Simulation summary

## Ga5C3N (P63mc)
r²SCAN results
mass per unit volume: 6.018 g/cm^3
average nearest-neighbor distance: 1.972 Å
lattice parameter a: 3.338 Å
unit cell dimension c: 22.80 Å

## SrVF6 (R-3m)
HSE06 results
mass per unit volume: 4.045 g/cm^3
average nearest-neighbor distance: 1.943 Å
lattice parameter a: 7.196 Å
unit cell dimension c: 6.935 Å
mean distance d_avg of the 12 nearest atoms from the Sr site: 2.738 Å

## BeCdHgTe3 (P3m1)
r²SCAN results
mass per unit volume: 6.279 g/cm^3
average nearest-neighbor distance: 2.644 Å
lattice parameter a: 4.429 Å
unit cell dimension c: 10.97 Å
average distance from the Te site to its first coordination shell: 2.706 Å

## SrZn7O8 (P3m1)
r²SCAN results
mass per unit volume: 5.452 g/cm^3
average nearest-neighbor distance: 1.990 Å
lattice parameter a: 6.669 Å
unit cell dimension c: 5.324 Å
mean distance d_avg of the 4 nearest atoms from the Sr site: 2.321 Å

## Tl3SeO4F (I4/mcm)
r²SCAN results
mass per unit volume: 7.639 g/cm^3
average nearest-neighbor distance: 2.162 Å
lattice parameter a: 7.547 Å
unit cell dimension c: 11.83 Å
average distance from the Tl site to its first coordination shell: 2.937 Å

## B5N4Sb (Imm2)
r²SCAN results
mass per unit volume: 4.749 g/cm^3
average nearest-neighbor distance: 1.685 Å
lattice parameter a: 2.648 Å
cell length b: 16.01 Å
unit cell dimension c: 3.825 Å
mean distance d_avg of the 4 nearest atoms from the Sb site: 2.326 Å

## Cd4SeSPo2 (Aem2)
HSE06 results
mass per unit volume: 6.281 g/cm^3
average nearest-neighbor distance: 2.664 Å
lattice parameter a: 9.057 Å
cell length b: 9.030 Å
unit cell dimension c: 12.65 Å

## Nb5Mo (P-3m1)
r²SCAN results
mass per unit volume: 8.844 g/cm^3
average nearest-neighbor distance: 2.820 Å
lattice parameter a: 4.624 Å
unit cell dimension c: 5.683 Å
average distance from the Nb site to its first coordination shell: 2.998 Å

## Ta4P5 (I4/m)
r²SCAN results
mass per unit volume: 9.559 g/cm^3
average nearest-neighbor distance: 2.491 Å
lattice parameter a: 7.848 Å
unit cell dimension c: 4.956 Å
average distance from the P site to its first coordination shell: 2.522 Å

## La2TiN2S2 (I4/mmm)
r²SCAN results
mass per unit volume: 5.628 g/cm^3
average nearest-neighbor distance: 2.373 Å
lattice parameter a: 4.091 Å
unit cell dimension c: 14.73 Å
average distance from the S site to its first coordination shell: 2.552 Å

## InHfTi2N4 (P2/m)
r²SCAN results
mass per unit volume: 8.479 g/cm^3
average nearest-neighbor distance: 2.194 Å
lattice parameter a: 5.428 Å
cell length b: 3.127 Å
unit cell dimension c: 5.456 Å
cell angle beta (conventional cell): 109.7 °

## Ti2GaC (R3m)
r²SCAN results
mass per unit volume: 5.402 g/cm^3
average nearest-neighbor distance: 2.284 Å
lattice parameter a: 3.059 Å
unit cell dimension c: 20.20 Å
mean distance d_avg of the 3 nearest atoms from the Ti site: 2.105 Å

## ZrCo6Pt4Si2 (P-6m2)
PBEsol results
mass per unit volume: 12.58 g/cm^3
average nearest-neighbor distance: 2.491 Å
lattice parameter a: 4.863 Å
unit cell dimension c: 8.257 Å
average distance from the Pt site to its first coordination shell: 2.553 Å

## RbKSc2Sb2O (I4mm)
r²SCAN results
mass per unit volume: 4.110 g/cm^3
average nearest-neighbor distance: 2.783 Å
lattice parameter a: 4.521 Å
unit cell dimension c: 18.74 Å
mean distance d_avg of the 4 nearest atoms from the Sb site: 3.009 Å

## Sn3HgS4 (P-43m)
r²SCAN results
mass per unit volume: 4.445 g/cm^3
average nearest-neighbor distance: 2.678 Å
lattice parameter a: 6.349 Å
mean distance d_avg of the 4 nearest atoms from the Sn site: 2.801 Å

## FeRu7 (Fm-3m)
r²SCAN results
mass per unit volume: 11.79 g/cm^3
average nearest-neighbor distance: 2.669 Å
lattice parameter a: 7.548 Å
mean distance d_avg of the 12 nearest atoms from the Fe site: 2.669 Å

## Ag5Te2Cl (C2/m)
HSE06 results
mass per unit volume: 6.354 g/cm^3
average nearest-neighbor distance: 2.753 Å
lattice parameter a: 7.153 Å
cell length b: 7.297 Å
unit cell dimension c: 9.076 Å
cell angle beta (conventional cell): 113.7 °

## Au4CoGa (Cmmm)
r²SCAN results
mass per unit volume: 15.66 g/cm^3
average nearest-neighbor distance: 2.695 Å
lattice parameter a: 4.046 Å
cell length b: 11.43 Å
unit cell dimension c: 4.203 Å
mean distance d_avg of the 12 nearest atoms from the Co site: 2.789 Å

## K2O8IBr (I-4m2)
r²SCAN results
mass per unit volume: 3.220 g/cm^3
average nearest-neighbor distance: 1.878 Å
lattice parameter a: 5.659 Å
unit cell dimension c: 13.30 Å
average distance from the K site to its first coordination shell: 3.027 Å

## Sr2P2O5 (Immm)
PBEsol results
mass per unit volume: 3.020 g/cm^3
average nearest-neighbor distance: 1.834 Å
lattice parameter a: 3.724 Å
cell length b: 5.751 Å
unit cell dimension c: 16.29 Å
mean distance d_avg of the 3 nearest atoms from the P site: 1.687 Å

## Al5Ga3P6Sb2 (Cm)
r²SCAN results
mass per unit volume: 3.583 g/cm^3
average nearest-neighbor distance: 2.398 Å
lattice parameter a: 13.09 Å
cell length b: 7.943 Å
unit cell dimension c: 9.501 Å
cell angle beta (conventional cell): 133.5 °

## Co2Si (dicobalt silicide) (P63/mmc)
r²SCAN results
mass per unit volume: 7.809 g/cm^3
average nearest-neighbor distance: 2.288 Å
lattice parameter a: 3.852 Å
unit cell dimension c: 4.831 Å
mean distance d_avg of the 11 nearest atoms from the Si site: 2.426 Å
observed: Co2Si (Pnma): density = 7.28 g/cm³ (273 K)

## TaNiGa2 (P4/mmm)
r²SCAN results
mass per unit volume: 11.08 g/cm^3
average nearest-neighbor distance: 2.710 Å
lattice parameter a: 3.869 Å
unit cell dimension c: 3.796 Å
mean distance d_avg of the 12 nearest atoms from the Ni site: 2.719 Å

## Li2SiS2Se (Imm2)
PBEsol results
mass per unit volume: 2.536 g/cm^3
average nearest-neighbor distance: 2.225 Å
lattice parameter a: 3.701 Å
cell length b: 11.41 Å
unit cell dimension c: 5.735 Å
mean distance d_avg of the 4 nearest atoms from the Li site: 2.437 Å